Compound, Symmetry, Method, Result
orthorhombic Cs₂LiCuH₄ (cesium lithium copper hydride), #70, r2SCAN, hydrogen electric field gradient (V_zz) 0.51 ×10²¹ V/m²; asymmetry parameter of the electric field gradient at H 0.57; H NQCC (absolute value) 0.035 MHz; highest nuclear quadrupole resonance frequency of hydrogen 0.031 MHz
spinel Y₂CdS₄, -, r2SCAN+rVV10, yttrium electric field gradient (V_zz) -0.013 ×10²¹ V/m²; asymmetry parameter of the electric field gradient at Y 0.00; cadmium electric field gradient (V_zz) 0.00 ×10²¹ V/m²; sulfur electric field gradient (V_zz) 5.79 ×10²¹ V/m²; asymmetry parameter of the electric field gradient at S 0.00; S NQCC (absolute value) 9.71 MHz
monoclinic Ba₃Ge₄Si₂, #12, r2SCAN, silicon electric field gradient (V_zz) 1.77 ×10²¹ V/m²; asymmetry parameter of the electric field gradient at Si 0.69
monoclinic Sr₄WN₄Cl₂, #11, r2SCAN, tungsten electric field gradient (V_zz) -11.9 ×10²¹ V/m²; asymmetry parameter of the electric field gradient at W 0.39
Li4AmAs2, R-3m, r2SCAN, arsenic electric field gradient (V_zz) 2.83 ×10²¹ V/m²; asymmetry parameter of the electric field gradient at As 0.00; As NQCC (absolute value) 21.3 MHz; highest nuclear quadrupole resonance frequency of arsenic 10.6 MHz
Zr6Ni16Al7, Fm-3m, r2SCAN, zirconium electric field gradient (V_zz) 5.97 ×10²¹ V/m²; asymmetry parameter of the electric field gradient at Zr 0.00; Zr NQCC (absolute value) 25.4 MHz; highest nuclear quadrupole resonance frequency of zirconium 7.63 MHz
monoclinic Cs₂CeAcS₄ (cesium cerium actinium sulfide), #10, r2SCAN+rVV10, actinium electric field gradient (V_zz) 17.7 ×10²¹ V/m²; asymmetry parameter of the electric field gradient at Ac 0.29
Y2Ir5InB2, P4/mbm, r2SCAN, boron electric field gradient (V_zz) 0.37 ×10²¹ V/m²; asymmetry parameter of the electric field gradient at B 0.86; B NQCC (absolute value) 0.362 MHz; highest nuclear quadrupole resonance frequency of boron 0.202 MHz
monoclinic ordered Na₀.₅Li₀.₅PuBr₄, #10, r2SCAN+U, sodium electric field gradient (V_zz) 0.54 ×10²¹ V/m²; asymmetry parameter of the electric field gradient at Na 0.78; Na NQCC (absolute value) 1.35 MHz; highest nuclear quadrupole resonance frequency of sodium 0.739 MHz; lithium electric field gradient (V_zz) 0.089 ×10²¹ V/m²; asymmetry parameter of the electric field gradient at Li 0.06
tetragonal Ca₂Sc₂Sn₂O (calcium scandium tin oxide), #139, r2SCAN, calcium electric field gradient (V_zz) 0.70 ×10²¹ V/m²; asymmetry parameter of the electric field gradient at Ca 0.00; Ca NQCC (absolute value) 0.694 MHz; highest nuclear quadrupole resonance frequency of calcium 0.149 MHz; scandium electric field gradient (V_zz) -1.68 ×10²¹ V/m²; asymmetry parameter of the electric field gradient at Sc 0.55
monoclinic NaInGaI₃ (sodium indium gallium iodide), #11, r2SCAN+rVV10, sodium electric field gradient (V_zz) -0.182 ×10²¹ V/m²; asymmetry parameter of the electric field gradient at Na 0.39; Na NQCC (absolute value) 0.458 MHz; highest nuclear quadrupole resonance frequency of sodium 0.235 MHz; indium electric field gradient (V_zz) -4.35 ×10²¹ V/m²; asymmetry parameter of the electric field gradient at In 0.77
orthorhombic Cs₂TeOF₄, #63, r2SCAN, fluorine electric field gradient (V_zz) 9.10 ×10²¹ V/m²; asymmetry parameter of the electric field gradient at F 0.28
hexagonal ordered YTe₀.₂₅S₀.₇₅, #194, r2SCAN, tellurium electric field gradient (V_zz) 11.4 ×10²¹ V/m²; asymmetry parameter of the electric field gradient at Te 0.00
hexagonal LaPdSb (lanthanum palladium antimonide), #186, r2SCAN+rVV10, lanthanum electric field gradient (V_zz) -0.33 ×10²¹ V/m²; asymmetry parameter of the electric field gradient at La 0.00; La NQCC (absolute value) 1.65 MHz; highest nuclear quadrupole resonance frequency of lanthanum 0.353 MHz; palladium electric field gradient (V_zz) 13.2 ×10²¹ V/m²; asymmetry parameter of the electric field gradient at Pd 0.00
hexagonal Ca₂ZnGe₃ (calcium zinc germanide), #194, r2SCAN, calcium electric field gradient (V_zz) 0.73 ×10²¹ V/m²; asymmetry parameter of the electric field gradient at Ca 0.00; Ca NQCC (absolute value) 0.715 MHz; highest nuclear quadrupole resonance frequency of calcium 0.153 MHz; zinc electric field gradient (V_zz) 11.4 ×10²¹ V/m²; asymmetry parameter of the electric field gradient at Zn 0.00
La2Rh4Ga3, Cmce, r2SCAN, lanthanum electric field gradient (V_zz) 7.04 ×10²¹ V/m²; asymmetry parameter of the electric field gradient at La 0.06; La NQCC (absolute value) 35.1 MHz; highest nuclear quadrupole resonance frequency of lanthanum 7.51 MHz
TiV2AuN, P4/mmm, r2SCAN, titanium electric field gradient (V_zz) -7.06 ×10²¹ V/m²; asymmetry parameter of the electric field gradient at Ti 0.11; Ti NQCC (absolute value) 42.2 MHz; highest nuclear quadrupole resonance frequency of titanium 9.02 MHz; vanadium electric field gradient (V_zz) -6.10 ×10²¹ V/m²; asymmetry parameter of the electric field gradient at V 0.27
rhombohedral La-Rh-Ga compound LaRh₂Ga, #166, r2SCAN, lanthanum electric field gradient (V_zz) -13.8 ×10²¹ V/m²; asymmetry parameter of the electric field gradient at La 0.00; La NQCC (absolute value) 68.8 MHz; highest nuclear quadrupole resonance frequency of lanthanum 14.8 MHz; rhodium electric field gradient (V_zz) 7.16 ×10²¹ V/m²; asymmetry parameter of the electric field gradient at Rh 0.00
Cs3CeY3Se8, R-3m, r2SCAN+rVV10, yttrium electric field gradient (V_zz) 1.50 ×10²¹ V/m²; asymmetry parameter of the electric field gradient at Y 0.15
Y6MgSi2S14, P3, r2SCAN, magnesium electric field gradient (V_zz) 0.138 ×10²¹ V/m²; asymmetry parameter of the electric field gradient at Mg 0.00; Mg NQCC (absolute value) 0.666 MHz; highest nuclear quadrupole resonance frequency of magnesium 0.200 MHz
cubic FrZnF₃ (francium zinc fluoride), #221, r2SCAN, francium electric field gradient (V_zz) 0.00 ×10²¹ V/m²; zinc electric field gradient (V_zz) 0.00 ×10²¹ V/m²; fluorine electric field gradient (V_zz) 11.9 ×10²¹ V/m²; asymmetry parameter of the electric field gradient at F 0.00
orthorhombic SmCrO₃, -, r2SCAN+U, chromium electric field gradient (V_zz) 0.58 ×10²¹ V/m²; asymmetry parameter of the electric field gradient at Cr 0.88; Cr NQCC (absolute value) 2.10 MHz; highest nuclear quadrupole resonance frequency of chromium 1.18 MHz
Sc2Ti2Ge2N, I4/mmm, r2SCAN, scandium electric field gradient (V_zz) -3.12 ×10²¹ V/m²; asymmetry parameter of the electric field gradient at Sc 0.04; Sc NQCC (absolute value) 16.6 MHz; highest nuclear quadrupole resonance frequency of scandium 3.56 MHz; titanium electric field gradient (V_zz) -10.1 ×10²¹ V/m²; asymmetry parameter of the electric field gradient at Ti 0.04
trigonal Cs₃Tl(SO₄)₂, #164, r2SCAN, thallium electric field gradient (V_zz) 2.04 ×10²¹ V/m²; asymmetry parameter of the electric field gradient at Tl 0.00; sulfur electric field gradient (V_zz) -1.30 ×10²¹ V/m²; asymmetry parameter of the electric field gradient at S 0.00; S NQCC (absolute value) 2.19 MHz; highest nuclear quadrupole resonance frequency of sulfur 1.09 MHz
monoclinic Cu₂CdI₃Br, #8, r2SCAN+rVV10, copper electric field gradient (V_zz) -0.48 ×10²¹ V/m²; asymmetry parameter of the electric field gradient at Cu 0.73; Cu NQCC (absolute value) 2.55 MHz; highest nuclear quadrupole resonance frequency of copper 1.38 MHz; cadmium electric field gradient (V_zz) -0.80 ×10²¹ V/m²; asymmetry parameter of the electric field gradient at Cd 0.50
monoclinic Rb₃Np₂ZrSe₆ (rubidium neptunium zirconium selenide), #12, r2SCAN+rVV10, zirconium electric field gradient (V_zz) 3.97 ×10²¹ V/m²; asymmetry parameter of the electric field gradient at Zr 0.36; Zr NQCC (absolute value) 16.9 MHz; highest nuclear quadrupole resonance frequency of zirconium 4.94 MHz
monoclinic AgCuTiTe₃ (silver copper titanium telluride), #12, r2SCAN+rVV10, silver electric field gradient (V_zz) 3.20 ×10²¹ V/m²; asymmetry parameter of the electric field gradient at Ag 0.63; copper electric field gradient (V_zz) 2.61 ×10²¹ V/m²; asymmetry parameter of the electric field gradient at Cu 0.67; Cu NQCC (absolute value) 13.9 MHz; highest nuclear quadrupole resonance frequency of copper 7.46 MHz
tetragonal Ca₂MgGeN, #123, r2SCAN, calcium electric field gradient (V_zz) -6.37 ×10²¹ V/m²; asymmetry parameter of the electric field gradient at Ca 0.08; Ca NQCC (absolute value) 6.29 MHz; highest nuclear quadrupole resonance frequency of calcium 1.35 MHz; magnesium electric field gradient (V_zz) -6.33 ×10²¹ V/m²; asymmetry parameter of the electric field gradient at Mg 0.00
orthorhombic Fe-Ni-Pt compound FeNi₅Pt₆, #65, r2SCAN, iron electric field gradient (V_zz) -1.26 ×10²¹ V/m²; asymmetry parameter of the electric field gradient at Fe 0.55
rhombohedral La₂MgAlO₆ (lanthanum magnesium aluminum oxide), #148, r2SCAN, oxygen electric field gradient (V_zz) 1.66 ×10²¹ V/m²; asymmetry parameter of the electric field gradient at O 0.32; O NQCC (absolute value) 1.03 MHz; highest nuclear quadrupole resonance frequency of oxygen 0.302 MHz
tetragonal La₂Cd₂AsPO₂, #99, r2SCAN, phosphorus electric field gradient (V_zz) 1.00 ×10²¹ V/m²; asymmetry parameter of the electric field gradient at P 0.00; oxygen electric field gradient (V_zz) 0.105 ×10²¹ V/m²; asymmetry parameter of the electric field gradient at O 0.88; O NQCC (absolute value) 0.065 MHz; highest nuclear quadrupole resonance frequency of oxygen 0.017 MHz
TiV6Ga, Amm2, r2SCAN, titanium electric field gradient (V_zz) 2.32 ×10²¹ V/m²; asymmetry parameter of the electric field gradient at Ti 0.67; Ti NQCC (absolute value) 13.8 MHz; highest nuclear quadrupole resonance frequency of titanium 2.83 MHz; gallium electric field gradient (V_zz) -2.65 ×10²¹ V/m²; asymmetry parameter of the electric field gradient at Ga 0.08